Calculated properties

Crystal; System; Functional; Remark; Result
α-cristobalite SiO2(101) surface with 4.9 single silanols/nm²; etch step (*O)3SiF + HBr(g) → (*O)2SiBrF + *OH (HBr breaking the Si-O back bond), supercell cross-section 1.63 nm²; r²SCAN+rVV10; -; "E_HOMO (slab, before reaction, vs. vacuum) -8.21 eV; slab conduction band minimum (CBM) including surface states, relative to vacuum, before reaction -1.53 eV; difference in outward supercell dipole between the transition state and the starting surface (TS minus surface) -0.25 e Å"
Si(110) slab with the remaining surface sites capped by H atoms; reaction GeH3SiH3(g) → GeH2SiH3* + H* (dissociative adsorption) at two bonded surface atoms (bare Si and bare Si), slab area 1.25 nm² per cell; r²SCAN+rVV10; its k-points omit Γ, so the gap may be too wide; "pre-reaction HOMO level of the slab relative to E_vac -5.14 eV; lowest unoccupied orbital energy of the unreacted slab on the vacuum scale -4.16 eV"
Si3N4 (amorphous, surface F: 4.3 nm⁻², surface NH: 4.3 nm⁻²); "etch step (*N)SiF3 + HCl(g) → *NH + SiClF3(g) (HCl breaking the last Si-N back bond; once the site has reacted with 2 HF), Si site with initial Si-F bond lengths of 1.57, 1.57 and 1.58 Å and Si-N of 1.68 Å, cleavage of the 1.68 Å bond, 1.16 nm² surface cell"; r²SCAN+rVV10; "one patch of a glass that a learned potential made; one site of one small amorphous model; the reference surface relaxed to a lower form; the surface is metastable, as it has a lower form"; "E_HOMO (slab, before reaction, vs. vacuum) -6.39 eV; slab conduction band minimum (CBM) including surface states, relative to vacuum, before reaction -2.17 eV"